DFT results

## Si(001)-(2×1):H surface, apart from the reacting sites, reaction Si2H6(g) → SiH3* + SiH3* (dissociative adsorption) at the two atoms of one dimer (bare Si and bare Si), slab model with a 2.36 nm² lateral cell
r2SCAN+rVV10 results
newly formed Si–Si bond length in the product (shorter of two): 2.34 Å
larger of the two new Si–Si bond distances in the product structure: 2.34 Å